## monoclinic Ba$_{17}$Ca$_{9}$PdO$_{27}$ in #8
PBE0 results
ΔH$_{f}$: -2.56 eV/atom

## rhombohedral ZrNb$_{7}$ in #166
DFT (r2SCAN) results
ΔH$_{f}$: 0.05 eV/atom

## Ba2SnTe5 in Pnma
r²SCAN+rVV10 results
ΔH$_{f}$: -1.18 eV/atom

## Si2Se in Cmcm
r²SCAN+D4 results
ΔH$_{f}$: -0.20 eV/atom

## tetragonal Ba$_{24}$CrSn$_{7}$O$_{40}$ in #82
DFT (r2SCAN) results
ΔH$_{f}$: -2.58 eV/atom

## orthorhombic SmBi$_{3}$O$_{4}$Cl$_{4}$ in #25
hybrid DFT (HSE06) results
ΔH$_{f}$: -1.75 eV/atom

## monoclinic Ba$_{15}$Zr$_{4}$Ti$_{12}$GeO$_{48}$ in #8
hybrid DFT (HSE06) results
ΔH$_{f}$: -3.21 eV/atom

## monoclinic PbMg$_{16}$Ti$_{7}$O$_{32}$ in #5
r²SCANh results
ΔH$_{f}$: -3.04 eV/atom

## MgB2C2 in Ibam
DFT (r2SCAN) results
ΔH$_{f}$: -0.09 eV/atom

## YCoSi in P4/nmm
DFT (r2SCAN) results
ΔH$_{f}$: -0.71 eV/atom

## tetragonal VMoO$_{5}$ in #85
r²SCAN+U+rVV10 results
ΔH$_{f}$: -2.13 eV/atom

## triclinic ScMo$_{2}$O$_{6}$ in #2
r²SCAN+U+rVV10 results
ΔH$_{f}$: -2.54 eV/atom

## La11YIn20O48 in F222
hybrid DFT (HSE06) results
ΔH$_{f}$: -2.33 eV/atom

## orthorhombic CoGeAs in #31
DFT (r2SCAN) results
ΔH$_{f}$: -0.11 eV/atom

## monoclinic Y$_{7}$Ni$_{4}$SbF$_{32}$ in #8
r²SCAN+U results
ΔH$_{f}$: -3.67 eV/atom

## Heusler ScCu$_{2}$Ga in #225
DFT (PBEsol) results
ΔH$_{f}$: -0.41 eV/atom